Simulation summary

1. Mg-Ta co-doped wurtzite AlN with 25% Mg and 12.5% Ta on the cation sites, (0001) film at 0% biaxial strain, one quasi-random Al30Mg12Ta6N48 cell, single domain: PBEsol (remark: not checked against measurements) C11 286 GPa, C12 126 GPa, C13 110 GPa, C33 210 GPa, C44 86 GPa
2. wurtzite AlN with B on 16.7% of the cation sites, stress-free, one quasi-random Al40B8N48 cell, single domain: PBEsol (remark: not checked against measurements) C11 411 GPa, C12 144 GPa, C13 118 GPa, C33 380 GPa, C44 123 GPa
3. wurtzite Al0.75Sc0.25N with Lu on 12.5% of the cation sites, stress-free, one quasi-random Al30Sc12Lu6N48 cell, single domain: r2SCAN (remark: not checked against measurements) C11 290 GPa, C12 146 GPa, C13 130 GPa, C33 202 GPa, C44 100 GPa
4. Ca-Sn co-doped wurtzite GaN with 25% Ca and 25% Sn on the cation sites, stress-free, one quasi-random Ga24Ca12Sn12N48 cell, single domain: r2SCAN+rVV10 (remark: not checked against measurements; the gap is narrow, which makes responses unsure) C11 217 GPa, C12 108 GPa, C13 98 GPa, C33 213 GPa, C44 58 GPa
5. wurtzite-type ZnO with magnesium substituted on 8.33% of the cation sites, stress-free, one quasi-random Zn44Mg4O48 cell, single domain: LDA (remark: not checked against measurements) C11 219 GPa, C12 136 GPa, C13 121 GPa, C33 231 GPa, C44 39 GPa
6. Zn-Nb co-doped wurtzite GaN with 8.33% Zn and 4.17% Nb on the cation sites, stress-free, one quasi-random Ga42Zn4Nb2N48 cell, single domain: r2SCAN+rVV10 (remark: not checked against measurements) C11 340 GPa, C12 135 GPa, C13 104 GPa, C33 368 GPa, C44 89 GPa
7. Pca2₁ HfO₂ with 6.25% Fe on cation sites, compensated by vacancies on 1.56% of O sites, stress-free, one quasi-random Hf30Fe2O63 cell, single domain, axis 1 the long one and 3 along the polarization as counted from fluorite: r2SCAN+rVV10 (remark: not checked against measurements) C11 358 GPa, C22 392 GPa, C33 393 GPa, C23 125 GPa, C13 100 GPa, C12 133 GPa
8. Li-Hf co-doped wurtzite GaN with 4.17% Li and 8.33% Hf on the cation sites, stress-free, one quasi-random Ga42Hf4Li2N48 cell, single domain: HSE06 (remark: not checked against measurements) C11 323 GPa, C12 127 GPa, C13 103 GPa, C33 333 GPa, C44 89 GPa
9. wurtzite-type GaN with scandium substituted on 8.33% of the cation sites, (0001) film at +1% biaxial strain, one quasi-random Ga44Sc4N48 cell, single domain: r2SCAN+rVV10 (remark: not checked against measurements) C11 324 GPa, C12 125 GPa, C13 104 GPa, C33 332 GPa, C44 93 GPa
10. Te-alloyed polar Pca2₁ ZrO₂ with Te on 6.25% of cation sites, stress-free, one quasi-random Zr30Te2O64 cell, single domain, axis 1 the long one and 3 along the polarization as counted from fluorite: r2SCAN+rVV10 (remark: not checked against measurements) C11 358 GPa, C22 364 GPa, C33 355 GPa, C23 122 GPa, C13 110 GPa, C12 144 GPa
11. wurtzite-type AlN with lanthanum substituted on 25% of the cation sites, stress-free, one quasi-random Al36La12N48 cell, single domain: r2SCAN+rVV10 (remark: not checked against measurements) C11 250 GPa, C12 119 GPa, C13 100 GPa, C33 276 GPa, C44 67 GPa
12. orthorhombic Pca2_1 Hf₀.₅Zr₀.₅O₂ with Al and Sc on 6.25% and 6.25% of the cation sites and compensating V_O on 3.12% of the O sites, stress-free, one quasi-random Hf14Zr14Al2Sc2O62 cell, single domain, axis 1 the long one and 3 along the polarization as counted from fluorite: LDA (remark: not checked against measurements; a more distorted form of the stress-free polar phase is lower) C11 367 GPa, C22 390 GPa, C33 377 GPa, C23 133 GPa, C13 123 GPa, C12 155 GPa
13. wurtzite-type Ga₀.₇₅Sc₀.₂₅N with boron substituted on 8.33% of the cation sites, stress-free, one quasi-random Ga32Sc12B4N48 cell, single domain: r2SCAN+rVV10 (remark: not checked against measurements) C11 276 GPa, C12 132 GPa, C13 116 GPa, C33 268 GPa, C44 79 GPa
14. Pca2₁ ZrO₂ with an uncompensated oxygen-vacancy concentration of 3.12% of the O sublattice, (001) film at -2% biaxial strain, Zr32O62 cell, single domain, axis 1 the long one and 3 along the polarization as counted from fluorite: PBEsol (remark: not checked against measurements) C11 415 GPa, C22 363 GPa, C33 358 GPa, C23 135 GPa, C13 134 GPa, C12 192 GPa
15. Pca2₁ HfO₂ with 6.25% La on cation sites, compensated by vacancies on 1.56% of O sites, (111) film at -3% biaxial strain, one quasi-random Hf30La2O63 cell, single domain, axis 1 the long one and 3 along the polarization as counted from fluorite: r2SCAN+rVV10 (remark: not checked against measurements) C11 419 GPa, C22 388 GPa, C33 393 GPa, C23 135 GPa, C13 143 GPa, C12 172 GPa
16. Pca2₁ ZrO₂ with 3.12% Zn on cation sites, compensated by vacancies on 1.56% of O sites, stress-free, one quasi-random Zr31ZnO63 cell, single domain, axis 1 the long one and 3 along the polarization as counted from fluorite: r2SCAN+rVV10 (remark: not checked against measurements) C11 351 GPa, C22 370 GPa, C33 370 GPa, C23 123 GPa, C13 106 GPa, C12 136 GPa